Computed values

## Sb4O2S2TeSe (space group #8), -1% uniaxial strain along [010]
rVV10 results
remark: without LO-TO splitting
top zone-centre optical mode: 553 cm-1

## K5AgO2S (space group #123), on the lattice of K5AuO2S
hybrid DFT (HSE06) results
remark: without LO-TO splitting
top zone-centre optical mode: 554 cm-1

## Ti3Co4Zn (space group #166)
MACE-MPA-0 (machine-learned potential) results
remark: without LO-TO splitting
top zone-centre optical mode: 285 cm-1

## SrCaZnN2 (space group #107)
SevenNet-l3i5 (machine-learned potential) results
remark: without LO-TO splitting
top zone-centre optical mode: 679 cm-1

## TaTi3Mo4 (space group #47)
PET-OMat-S (machine-learned potential) results
remark: without LO-TO splitting
top zone-centre optical mode: 248 cm-1

## YHBrI (space group #186)
HSE06+D3 results
remark: without LO-TO splitting
top zone-centre optical mode: 1021 cm-1

## In3GaTeS3 (space group Pm), +1.5% biaxial strain in the (001) plane, other dimensions held
DFT-PBEsol results
remark: without LO-TO splitting
top zone-centre optical mode: 322 cm-1

## CoNiAl2 (space group #123)
DFT-PBEsol results
remark: without LO-TO splitting
top zone-centre optical mode: 375 cm-1